With TASK on r2SCAN geometries, we obtain for Ge (Fd-3m) doped with 0.463 at.% substitutional Si (2.0×10²⁰ cm⁻³) (non-SOC calculation, ordered array of neutral impurities, host at its undoped r2SCAN lattice constants, conduction band edge defined at L) (remark: not checked against measurements) an Ec(Γ) − E_CBM in the undoped host of -0.077 eV, a doping-induced change in the conduction valley offset EΓ − Ec of 0.007 eV, an energy of the Δ valley (0.81 of the way from Γ to X) above the conduction band minimum in the undoped host of 0.439 eV and a change in E_valley − Ec on doping for the conduction valley at k = 0.81 ΓX of -0.006 eV.
With LAK on r2SCAN geometries, we obtain for Ge (Fd-3m) with As on 0.781% of the Ge sites (3.4×10²⁰ cm⁻³) (periodic array of neutral dopants, at the undoped r2SCAN lattice, no spin-orbit coupling, conduction band edge taken at L) (remark: not checked against measurements) an Ec(Γ) − E_CBM in the undoped host of 0.032 eV, a doping-induced change in the conduction valley offset EΓ − Ec of -0.027 eV, an energy of the Δ valley (0.81 of the way from Γ to X) above the conduction band minimum in the undoped host of 0.300 eV and a change in E_valley − Ec on doping for the conduction valley at k = 0.81 ΓX of 0.006 eV.
Calculations on Ge (Fd-3m) doped with 0.463 at.% substitutional Al (2.0×10²⁰ cm⁻³) (non-SOC calculation, ordered array of neutral impurities, host at its undoped r2SCAN lattice constants, conduction band edge defined at L) with r²SCAN (remark: not checked against measurements) yield an Ec(Γ) − E_CBM in the undoped host of -0.062 eV, a doping-induced change in the conduction valley offset EΓ − Ec of 0.011 eV, an energy of the Δ valley (0.81 of the way from Γ to X) above the conduction band minimum in the undoped host of 0.346 eV and a change in E_valley − Ec on doping for the conduction valley at k = 0.81 ΓX of -0.008 eV.
Calculations on Ge (Fd-3m) doped with 0.463 at.% substitutional Ga (2.0×10²⁰ cm⁻³) (non-SOC calculation, ordered array of neutral impurities, host at its undoped r2SCAN lattice constants, conduction band edge defined at L) with TASK on r2SCAN geometries (remark: not checked against measurements) yield an Ec(Γ) − E_CBM in the undoped host of -0.077 eV, a doping-induced change in the conduction valley offset EΓ − Ec of 0.007 eV, an energy of the Δ valley (0.81 of the way from Γ to X) above the conduction band minimum in the undoped host of 0.439 eV and a change in E_valley − Ec on doping for the conduction valley at k = 0.81 ΓX of -0.005 eV.
Calculations on Ge (Fd-3m) doped with 1.85 at.% substitutional As (8.1×10²⁰ cm⁻³) (non-SOC calculation, ordered array of neutral impurities, host at its undoped r2SCAN lattice constants, conduction band edge defined at L) with LAK on r2SCAN geometries (remark: not checked against measurements) yield an Ec(Γ) − E_CBM in the undoped host of 0.032 eV, an energy of the Δ valley (0.81 of the way from Γ to X) above the conduction band minimum in the undoped host of 0.300 eV and a change in E_valley − Ec on doping for the conduction valley at k = 0.81 ΓX of 0.084 eV.
Calculations on Ge (Fd-3m) doped with 1.56 at.% substitutional Al (6.8×10²⁰ cm⁻³) (non-SOC calculation, ordered array of neutral impurities, host at its undoped r2SCAN lattice constants, conduction band edge defined at L) with TASK on r2SCAN geometries (remark: not checked against measurements) yield an Ec(Γ) − E_CBM in the undoped host of -0.077 eV, a doping-induced change in the conduction valley offset EΓ − Ec of 0.040 eV, an energy of the Δ valley (0.81 of the way from Γ to X) above the conduction band minimum in the undoped host of 0.439 eV and a change in E_valley − Ec on doping for the conduction valley at k = 0.81 ΓX of -0.031 eV.
Calculations on Ge:Sb (Fd-3m, 3.12 at.% substitutional, N_Sb = 1.4×10²¹ cm⁻³) (non-SOC calculation, ordered array of neutral impurities, host at its undoped r2SCAN lattice constants, conduction band edge defined at L) with LAK on r2SCAN geometries (remark: not checked against measurements) yield an Ec(Γ) − E_CBM in the undoped host of 0.032 eV, a doping-induced change in the conduction valley offset EΓ − Ec of 0.026 eV, an energy of the Δ valley (0.81 of the way from Γ to X) above the conduction band minimum in the undoped host of 0.301 eV and a change in E_valley − Ec on doping for the conduction valley at k = 0.81 ΓX of -0.027 eV.
With TASK on r2SCAN geometries, we obtain for Ge:Al (Fd-3m, 3.12 at.% substitutional, N_Al = 1.4×10²¹ cm⁻³) (non-SOC calculation, ordered array of neutral impurities, host at its undoped r2SCAN lattice constants, conduction band edge defined at L) (remark: not checked against measurements) an Ec(Γ) − E_CBM in the undoped host of -0.077 eV, a doping-induced change in the conduction valley offset EΓ − Ec of 0.066 eV, an energy of the Δ valley (0.81 of the way from Γ to X) above the conduction band minimum in the undoped host of 0.439 eV and a change in E_valley − Ec on doping for the conduction valley at k = 0.81 ΓX of -0.068 eV.